[r2SCAN meta-GGA] Ta4N3 [I4/mmm, #139], Pt diffusing interstitially, rock-salt (B1) derivative with ordered vacancies: net atomic charge of Pt from Bader analysis, lowest-energy state = -1.48 e, magnetic moment of Pt in the lowest-energy state = 0 μ_B, defect relaxation volume in the ground state = 18.2 Å3, d_min(Pt-Ta) in the lowest-energy configuration = 2.40 Å, d_min(Pt-N) in the lowest-energy configuration = 3.08 Å
[r2SCAN meta-GGA] NbN [P-6m2], Pt migration by the vacancy mechanism, on N's site, paired with a vacancy of N: net atomic charge of Pt from Bader analysis, lowest-energy state = -1.37 e, magnetic moment of Pt in the lowest-energy state = 0 μ_B, defect relaxation volume in the ground state = 18.3 Å3, d_min(Pt-Nb) in the lowest-energy configuration = 2.36 Å, d_min(Pt-N) in the lowest-energy configuration = 3.05 Å
[r2SCAN on r2SCAN+rVV10 geometries] bare Pt(111) surface, surface Pt atom (bonded to 9 Pt, and to 2 C of the adsorbate; 0.1 Å above the adsorbate-free surface's top heavy atom; one of 2 alike) beside intact adsorbed pyridine, coverage 0.94 × 10¹⁴ cm⁻²: Pt Bader charge (ground state) = 0.04 e, Q_Bader of Pt (final state, incl. core-hole charge) = 0.09 e
[r2SCAN meta-GGA] Ru2Al3 [I4/mmm], Pt on Ru's site: QTAIM atomic charge q(Pt) = -2.80 e, atomic magnetic moment of platinum = 0 μ_B, defect relaxation volume = 1.5 Å3, minimum Pt-Al distance = 2.57 Å, minimum Pt-Ru distance = 2.99 Å
[r2SCAN meta-GGA] interstitial Pt in a-SiCN:H with 39 at.% H, charge +3 e, most stable site in each amorphous cell, cell-averaged (remark: the glass is a bond-switching model; charge or spin leaves the guest in some cells): Bader effective charge of Pt, positive for electron loss = -0.45 e, net spin moment = 1 μ_B